Simulation summary

| Crystal | Space group | System | experiment | Functional | Remark | Result |
|---|---|---|---|---|---|---|
| Pt2CoCaSi2 | Cmmm | - | - | r2SCAN | - | formation energy -0.83 eV per atom |
| Li2ZrF6 | P-31m | - | - | HSE06 | - | static dielectric constant 10.0 |
| pyrite CoS2 | - | - | - | r2SCAN | - | highest vibration at Γ, without the longitudinal shift 426 cm⁻¹; lowest optical vibration 172 cm⁻¹; root-mean-square frequency of the vibrations 278 cm⁻¹ |
| LaKS2 | R-3m | - | - | r2SCAN | - | electronic permittivity 4.35; lowest optical vibration at Γ 96 cm⁻¹; highest vibration at Γ, with the longitudinal shift 290 cm⁻¹; lowest polar vibration 150 cm⁻¹; static birefringence 1.04 |
| PrLi2Br3 | R3m | - | - | r2SCAN | 4f moments left out | net magnetic moment 0.00 μB per atom |
| Bi4O7 | P2_1 | - | - | r2SCAN | - | electronic permittivity 6.70 |
| CdZr(BO3)2 | R-3 | - | - | G0W0 with the Bethe-Salpeter equation (from r²SCAN) | estimated for the indirect exciton, with the direct one at 5.94 eV | calculated optical gap by G0W0 and the Bethe-Salpeter equation 5.41 eV |
| Nb2Si | I4/mcm | - | - | anisotropic Eliashberg theory in PBEsol | - | superconducting temperature by anisotropic Eliashberg theory 0.3 K |
| LiBiSeBr2 | Cmcm | - | - | r²SCAN+D4 | - | formation energy -1.02 eV per atom |
| CdBi2S4 | Fd-3m | - | - | HSE06 | - | calculated least direct gap 2.45 eV; calculated band gap with spin-orbit coupling 1.37 eV |
| PbFCl-type CaBrF | P4/nmm | - | - | G0W0 with spin-orbit coupling | - | calculated band gap 8.01 eV |
| Cd2Au3Ti2 | I4/mmm | - | - | r²SCAN+rVV10 | - | volume 17.7 Å³ per atom |
| YKO2 | R-3m | temperature: 300 | - | r2SCAN | - | lattice thermal conductivity in its best direction at 300 K by the Boltzmann equation in r2SCAN 10.94 W/(m K); mean lattice thermal conductivity with one isotope of each element at 300 K by the Boltzmann equation in r2SCAN 8.90 W/(m K); share of the heat-carrying phonons' scattering that is by four-phonon collisions at 300 K by the Boltzmann equation in r2SCAN 9 %; free path beyond which half of the heat is carried at 300 K by the Boltzmann equation in r2SCAN 18.8 nm |
| trigonal Ti2C | R-3m | - | - | r2SCAN | - | net magnetic moment 0.00 μB per atom |
| rock salt LuTe | - | at: X | - | a learned potential, harmonic, on a structure that the potential relaxed and DFT didn't | - | lowest optical phonon at Γ (negative if imaginary) by a learned potential 154 cm⁻¹; highest phonon at Γ without the LO shift by a learned potential 154 cm⁻¹; lowest phonon among the waves that double the cell (negative if imaginary) by a learned potential -38 cm⁻¹; most imaginary phonon (negative, or 0 if there is none) by a learned potential -38 cm⁻¹; top of the phonon spectrum by a learned potential 161 cm⁻¹; lowest phonon at X (negative if imaginary) by a learned potential -38 cm⁻¹ |
| In2HgS4 | Fd-3m | temperature: 300 | - | Boltzmann equation in r²SCAN | - | mean lattice thermal conductivity in r2SCAN at 300 K 1.59 W/(m K) |
| RaBaBi | I4/mmm | - | - | r2SCAN | - | logarithmic mean energy of the phonons that couple in r2SCAN 5.6 meV; product of λ and the phonons' mean square energy in r2SCAN 12 meV² |
| theta-Al2O3 | C2/m | - | Al2O3 (phase not stated): static permittivity = 9.6 (ceramic, 298 K) | r2SCAN | - | static dielectric constant 8.3 |
| TiAlRbO4 | P2_1 | - | - | r2SCAN | - | volume 18.5 Å³ per atom |
| CaZrF6 | Cmme | - | - | r2SCAN | - | density 3.98 g/cm³; energy above competing phases 13 meV/atom; cohesive energy 5.76 eV/atom |
| CdSb2S3I2 | C2/m | - | - | r²SCAN+D4 | - | net magnetic moment 0.00 μB per atom |
| Pd2Rh4Nb3B6 | P1 | - | - | r2SCAN | - | volume 11.4 Å³ per atom |
| WPbBa2O6 | C2/m | - | - | a calculation of effective masses (r²SCAN on HSE06's structure, without spin-orbit coupling) | - | mean hole mass in r2SCAN 0.50 mₑ; density-of-states mass of the electrons 1.00 mₑ; electron mass in the lightest direction 0.56 mₑ; electron mass in the heaviest direction 0.77 mₑ; electrons' distance to the next band at their edge 0.23 eV; density-of-states mass of the holes 0.95 mₑ |
| Zr2PPo | R-3m | - | - | PBEsol | - | phonon-limited resistivity at 300 K along the best direction 22.52 μΩ cm; ratio of the highest to the lowest resistivity by direction 4.15; phonon-limited resistivity at 77 K by Ziman's formula 5.22 μΩ cm; rise of the phonon-limited resistivity with temperature at 300 K 0.36 % per K; Drude lifetime of the electrons at 300 K 10.6 fs; plasma energy in PBEsol 3.91 eV |
| GaBa5 | P4/mmm | - | - | PBEsol with the coupling to phonons | - | Sommerfeld coefficient γ 64.37 mJ/(mol K²) |
| LiNbO3-type ZnGeO3 | R3c | - | - | r2SCAN | - | volume 9.5 Å³ per atom |
| Ba2Cu3Ag | Pmm2 | - | - | r2SCAN | - | density 6.12 g/cm³; energy above competing phases 51 meV/atom; cohesive energy 3.16 eV/atom; states at Fermi level 0.41 per eV per atom |
| KNbSe2 | P-6m2 | - | - | r2SCAN | - | electronic permittivity 11.35 |
| AlFe3H | Pm-3m | - | - | r2SCAN | - | net magnetic moment 1.46 μB per atom |
| BaAl2Te4 | P4/nbm | - | - | r²SCAN+rVV10 | without LO-TO splitting | highest zone-center phonon frequency 365 cm⁻¹ |
| AlVB4 | Immm | - | - | a learned potential, quasi-harmonic to first order, on a structure that the potential relaxed and DFT didn't | - | mean linear thermal expansion at 300 K by a learned potential 7.6 10⁻⁶/K; mean linear thermal expansion from 300 to 1000 K by a learned potential 9.9 10⁻⁶/K; mean Grüneisen parameter at 300 K by a learned potential 1.61; thermal pressure coefficient at 300 K by a learned potential 4.94 MPa/K; thermal expansion along a at 300 K by a learned potential 5.5 10⁻⁶/K; thermal expansion along b at 300 K by a learned potential 4.7 10⁻⁶/K |
| orthorhombic InYO3 | - | - | - | r2SCAN | - | formation energy -2.82 eV per atom |